DFT results

Crystal & Symmetry & Functional & Result \\
\hline
SrF4 & C2/m & r2SCAN meta-GGA & elastic constant (C11) 162 GPa; elastic constant (C12) 41.9 GPa; elastic constant (C13) 37.0 GPa; elastic constant (C22) 106 GPa; elastic constant (C23) 25.7 GPa; elastic constant (C33) 25.0 GPa \\
HoPdAl & Pnma & r2SCAN meta-GGA & elastic constant (C11) 147 GPa; elastic constant (C12) 74.5 GPa; elastic constant (C13) 85.8 GPa; elastic constant (C22) 168 GPa; elastic constant (C23) 89.8 GPa; elastic constant (C33) 151 GPa \\
Sn2VF6 & C2/m & r2SCAN+U+rVV10 & elastic constant (C44) 32.8 GPa; elastic constant (C55) 14.8 GPa; elastic constant (C66) 6.8 GPa; elastic constant (C15) -8.4 GPa; elastic constant (C25) -3.3 GPa; elastic constant (C35) -0.1 GPa \\
ordered Ba$_{0.5}$Sr$_{0.5}$Sb$_2$ & Pm & r2SCAN+rVV10 & elastic constant (C11) 59.7 GPa; elastic constant (C12) 29.1 GPa; elastic constant (C13) 23.1 GPa; elastic constant (C22) 72.6 GPa; elastic constant (C23) 26.5 GPa; elastic constant (C33) 44.6 GPa \\
Ti$_4$CoNi & F$\bar{4}$3m & r2SCAN meta-GGA & elastic constant (C11) 228 GPa; elastic constant (C12) 117 GPa \\
Pd$_3$B & Imm2 & r2SCAN meta-GGA & elastic constant (C44) 42.0 GPa; elastic constant (C55) 12.6 GPa; elastic constant (C66) 54.9 GPa \\
Ca$_3$Pt$_2$Ge$_3$ & Cmcm & r2SCAN meta-GGA & elastic constant (C44) 35.7 GPa; elastic constant (C55) 43.0 GPa; elastic constant (C66) 36.7 GPa \\
C$_{22}$H$_{16}$N$_2$O$_2$ & P$\bar{1}$ & r2SCAN+rVV10 & elastic constant (C11) 18.5 GPa; elastic constant (C12) 13.3 GPa; elastic constant (C13) 13.3 GPa; elastic constant (C22) 50.6 GPa; elastic constant (C23) 4.1 GPa; elastic constant (C33) 45.0 GPa \\